DFT results

amorphous Ga-Zn oxide (Ga:Zn = 1:1), O atom (bonded to 2 Ga and 1 Zn at 1.85 to 1.98 Å), defect-free, quenched sample 1 by r²SCAN with semicore states (remark: such values missed their lab check; a learned potential made the glass) => ¹⁷O quadrupolar coupling constant C_Q -5.21 MHz
bare ruthenium(0001), reaction Hf(NMe2)4 → C8H23HfN4* + H* (by C-H scission; Hf(NMe2)4 = tetrakis(dimethylamido)hafnium) at a full inhibitor layer of butanethiol (bound by BuSH → C4H9S* + ½ H2; 5.7 per nm²), less one molecule per cell,, surface cell area 1.57 nm², p = 10 Pa by transition-state theory on rev-vdW-DF2//r²SCAN+rVV10 (remark: not checked against measurements; an unconfirmed saddle; with estimated vibrations) => Arrhenius activation energy of the reaction from the adsorbed state at 250 °C 2.24 eV, log10[k(250 °C)/s⁻¹] for the adsorbed precursor state reacting -13.0, decadic logarithm of the reaction probability per incident molecule at 250 °C -27.4